Li2TaNbO6 (R3) / Boltzmann equation in r²SCAN / coherence fraction κ_C/(κ_P + κ_C) at 300 K from r2SCAN BTE calculations: 8.95 % / anisotropy factor κ_lat(max)/κ_lat(min) at T = 300 K from the BTE with the r2SCAN meta-GGA: 1.33 / lowest directional κ_L at 300 K (r2SCAN): 4.42 W/mK / average phonon broadening relative to mode frequency at 300 K from the BTE with the r2SCAN functional: 2.79 % / r2SCAN BTE lattice thermal conductivity at 300 K, averaged over x, y and z: 4.91 W/mK
Ba₆O₈Th (Fm3̄m) / Boltzmann equation in r²SCAN / coherence fraction κ_C/(κ_P + κ_C) at 300 K from r2SCAN BTE calculations: 23.64 % / anisotropy factor κ_lat(max)/κ_lat(min) at T = 300 K from the BTE with the r2SCAN meta-GGA: 1.00 / lowest directional κ_L at 300 K (r2SCAN): 1.61 W/mK / average phonon broadening relative to mode frequency at 300 K from the BTE with the r2SCAN functional: 7.88 % / r2SCAN BTE lattice thermal conductivity at 300 K, averaged over x, y and z: 1.61 W/mK
wurtzite CdTe (P6₃mc) / Boltzmann equation in r²SCAN+rVV10 / coherence fraction κ_C/(κ_P + κ_C) at 300 K from r2SCAN BTE calculations: 1.44 % / anisotropy factor κ_lat(max)/κ_lat(min) at T = 300 K from the BTE with the r2SCAN meta-GGA: 1.06 / lattice contribution to the thermal conductivity along the least conducting axis at 300 K, calculated by solving the BTE with the r²SCAN functional: 3.86 W/mK / average phonon broadening relative to mode frequency at 300 K from the BTE with the r2SCAN functional: 2.98 % / r2SCAN BTE lattice thermal conductivity at 300 K, averaged over x, y and z: 3.94 W/mK [measured: CdTe (sphalerite, F-43m): thermal conductivity 5.85 W/(m K) (300 K)]
Al₂GeN₄Zn (I4̄2m) / Boltzmann equation in r²SCAN / coherence fraction κ_C/(κ_P + κ_C) at 300 K from r2SCAN BTE calculations: 0.23 % / anisotropy factor κ_lat(max)/κ_lat(min) at T = 300 K from the BTE with the r2SCAN meta-GGA: 1.11 / lattice contribution to the thermal conductivity along the least conducting axis at 300 K, calculated by solving the BTE with the r²SCAN functional: 73.56 W/mK / mean fractional phonon linewidth ⟨Γ/ω⟩ at T = 300 K from r²SCAN: 0.4 % / orientationally averaged κ_lat at 300 K from r2SCAN: 79.04 W/mK
CdN₂Zr (P3m1) / Boltzmann equation in r²SCAN / coherence fraction κ_C/(κ_P + κ_C) at 300 K from r2SCAN BTE calculations: 3.15 % / anisotropy factor κ_lat(max)/κ_lat(min) at T = 300 K from the BTE with the r2SCAN meta-GGA: 1.46 / lattice contribution to the thermal conductivity along the least conducting axis at 300 K, calculated by solving the BTE with the r²SCAN functional: 5.31 W/mK / average phonon broadening relative to mode frequency at 300 K from the BTE with the r2SCAN functional: 3.41 % / orientationally averaged κ_lat at 300 K from r2SCAN: 6.94 W/mK
ZnSe (P6222) / Boltzmann equation in r²SCAN+rVV10 / coherence fraction κ_C/(κ_P + κ_C) at 300 K from r2SCAN BTE calculations: 4.49 % / anisotropy factor κ_lat(max)/κ_lat(min) at T = 300 K from the BTE with the r2SCAN meta-GGA: 1.05 / lattice contribution to the thermal conductivity along the least conducting axis at 300 K, calculated by solving the BTE with the r²SCAN functional: 5.63 W/mK / average phonon broadening relative to mode frequency at 300 K from the BTE with the r2SCAN functional: 2.15 % / r2SCAN BTE lattice thermal conductivity at 300 K, averaged over x, y and z: 5.73 W/mK [measured: ZnSe (cubic, F-43m): thermal conductivity 18 W/(m K) (single crystal)]
MgCd2S3 (Imm2) / Boltzmann equation in r²SCAN+rVV10 / coherence fraction κ_C/(κ_P + κ_C) at 300 K from r2SCAN BTE calculations: 1.09 % / anisotropy factor κ_lat(max)/κ_lat(min) at T = 300 K from the BTE with the r2SCAN meta-GGA: 1.50 / lattice contribution to the thermal conductivity along the least conducting axis at 300 K, calculated by solving the BTE with the r²SCAN functional: 6.75 W/mK / average phonon broadening relative to mode frequency at 300 K from the BTE with the r2SCAN functional: 1.24 % / r2SCAN BTE lattice thermal conductivity at 300 K, averaged over x, y and z: 8.23 W/mK
BaCdFP (P4/nmm) / Boltzmann equation in r²SCAN / coherence fraction κ_C/(κ_P + κ_C) at 300 K from r2SCAN BTE calculations: 3.21 % / anisotropy factor κ_lat(max)/κ_lat(min) at T = 300 K from the BTE with the r2SCAN meta-GGA: 1.83 / lattice contribution to the thermal conductivity along the least conducting axis at 300 K, calculated by solving the BTE with the r²SCAN functional: 2.77 W/mK / average phonon broadening relative to mode frequency at 300 K from the BTE with the r2SCAN functional: 2.13 % / orientationally averaged κ_lat at 300 K from r2SCAN: 4.3 W/mK
BaHfN₂ (P4/nmm) / Boltzmann equation in r²SCAN / coherence fraction κ_C/(κ_P + κ_C) at 300 K from r2SCAN BTE calculations: 2.93 % / anisotropy factor κ_lat(max)/κ_lat(min) at T = 300 K from the BTE with the r2SCAN meta-GGA: 1.80 / lattice contribution to the thermal conductivity along the least conducting axis at 300 K, calculated by solving the BTE with the r²SCAN functional: 4.20 W/mK / average phonon broadening relative to mode frequency at 300 K from the BTE with the r2SCAN functional: 1.72 % / r2SCAN BTE lattice thermal conductivity at 300 K, averaged over x, y and z: 6.45 W/mK / r²SCAN κ_l,avg at T = 300 K and grain size d = 20 nm: 3.47 W/mK
chalcopyrite GaLiTe₂ (I4̄2d) / Boltzmann equation in r²SCAN+rVV10 / coherence fraction κ_C/(κ_P + κ_C) at 300 K from r2SCAN BTE calculations: 1.42 % / anisotropy factor κ_lat(max)/κ_lat(min) at T = 300 K from the BTE with the r2SCAN meta-GGA: 1.36 / lattice contribution to the thermal conductivity along the least conducting axis at 300 K, calculated by solving the BTE with the r²SCAN functional: 5.28 W/mK / average phonon broadening relative to mode frequency at 300 K from the BTE with the r2SCAN functional: 1.01 % / average κ_lat (r2SCAN+vdW, 300 K): 5.91 W/mK
BaGaLaO₄ (P2₁2₁2₁) / Boltzmann equation in r²SCAN / coherence fraction κ_C/(κ_P + κ_C) at 300 K from r2SCAN BTE calculations: 21.25 % / anisotropy factor κ_lat(max)/κ_lat(min) at T = 300 K from the BTE with the r2SCAN meta-GGA: 1.04 / lowest directional κ_L at 300 K (r2SCAN): 2.01 W/mK / average phonon broadening relative to mode frequency at 300 K from the BTE with the r2SCAN functional: 3.14 % / r2SCAN BTE lattice thermal conductivity at 300 K, averaged over x, y and z: 2.05 W/mK
CoCrSi (Pnma) / Boltzmann equation in r²SCAN / coherence fraction κ_C/(κ_P + κ_C) at 300 K from r2SCAN BTE calculations: 0.82 % / average phonon broadening relative to mode frequency at 300 K from the BTE with the r2SCAN functional: 0.56 %
As₂BaMo₂O₁₂ (P2₁/c) / Boltzmann equation in r²SCAN / coherence fraction κ_C/(κ_P + κ_C) at 300 K from r2SCAN BTE calculations: 19.99 % / anisotropy factor κ_lat(max)/κ_lat(min) at T = 300 K from the BTE with the r2SCAN meta-GGA: 2.25 / lattice contribution to the thermal conductivity along the least conducting axis at 300 K, calculated by solving the BTE with the r²SCAN functional: 1.19 W/mK / average phonon broadening relative to mode frequency at 300 K from the BTE with the r2SCAN functional: 2.35 % / orientationally averaged κ_lat at 300 K from r2SCAN: 1.76 W/mK
SrFe2OS2 (Pmmn) / Boltzmann equation in r²SCAN / coherence fraction κ_C/(κ_P + κ_C) at 300 K from r2SCAN BTE calculations: 3.23 % / average phonon broadening relative to mode frequency at 300 K from the BTE with the r2SCAN functional: 1.95 %
AlS (R3m) / Boltzmann equation in r²SCAN+D4 / coherence fraction κ_C/(κ_P + κ_C) at 300 K from r2SCAN BTE calculations: 0.11 % / average κ_lat (r2SCAN+vdW, 300 K): 42.1 W/mK / average phonon broadening relative to mode frequency at 300 K from the BTE with the r2SCAN functional: 0.57 % / lattice contribution to the thermal conductivity along the least conducting axis at 300 K, calculated by solving the BTE with the r²SCAN functional: 2.33 W/mK / anisotropy factor κ_lat(max)/κ_lat(min) at T = 300 K from the BTE with the r2SCAN meta-GGA: 26.58
AlGaSb₂ (R3m) / Boltzmann equation in r²SCAN / coherence fraction κ_C/(κ_P + κ_C) at 300 K from r2SCAN BTE calculations: 0.12 % / anisotropy factor κ_lat(max)/κ_lat(min) at T = 300 K from the BTE with the r2SCAN meta-GGA: 1.09 / lattice contribution to the thermal conductivity along the least conducting axis at 300 K, calculated by solving the BTE with the r²SCAN functional: 38.54 W/mK / average phonon broadening relative to mode frequency at 300 K from the BTE with the r2SCAN functional: 0.38 % / r2SCAN BTE lattice thermal conductivity at 300 K, averaged over x, y and z: 40.84 W/mK